First-principles data

- C interstitial near SiO2 on polar-face 4H-SiC, 3.3 Å into the amorphous SiO2 from interface 1, the Si face, (0001), of 4H-SiC against SiO2, bonded to 1 O + 1 Si at charge +2, bonded to 1 O + 2 Si at charge -2: HISS (remark: one site in one model; shallow levels aren't counted; includes a wider rearrangement of the stack) stable charge with the Fermi level at the VBM of 4H-SiC 2 e, stable charge with the Fermi level at the CBM of 4H-SiC -1 e